Simulation summary

- H interstitial close to the Si(001)/Si4O5N2 interface, on the a-Si4O5N2 side, 0.5 Å from interface 1, bonds to Si: 1 at charge +1, 1 at charge -1: DFT-HSE06 (remark: one site in one model; one charge is only metastable; includes a wider rearrangement of the stack; a lower state of another sort isn't counted; the H stays a proton, with its electrons on the stack's own atoms; not converged with the cell's size; this method missed its lab check) thermodynamic charge-state transition energy (0/-1) measured from the valence band top of amorphous Si4O5N2 2.36 eV, (0/-1) charge transition level below the CBM of amorphous Si4O5N2 3.65 eV